{"compound": "Ta(NH)Br3* decomposition to TaBr3* and NH* over the N-terminated (10-11) facet of epsilon-TaN", "method": "rev-vdW-DF2", "remark": "the saddle has no imaginary mode on a rigid slab; the barrier may be too low, as DFT didn't follow the whole path", "tantalum-nitrogen distance in the activated complex (bond being broken) [Å]": 3.30, "transition-state net Bader charge of the adsorbate [e]": -1.03, "E_ZPE(TS) − E_ZPE(IS) [eV]": -0.01}
{"compound": "hydroxylated m-ZrO2(-111) with 4.5 bridging OH/nm²", "system": "reaction O-H* + Ru(tmm)(CO)3 → O-Ru(CO)3(tmm·H)* (Ru(tmm)(CO)3 = tricarbonyl(trimethylenemethane)ruthenium) at a full inhibitor layer of aniline (bound by aniline + OH* → C6H6N* + H2O; 2.3 per nm²), 1.33 nm² supercell", "method": "optB88-vdW//r2SCAN+rVV10", "remark": "not checked against measurements; from a constrained structure, not a true saddle; the true top may be higher", "energy of the transition state with respect to the separated reactants [eV]": 0.71, "barrier height measured from the adsorbed state [eV]": 1.69, "ΔETS, inhibited minus uninhibited surface, each at its best site [eV]": 0.58}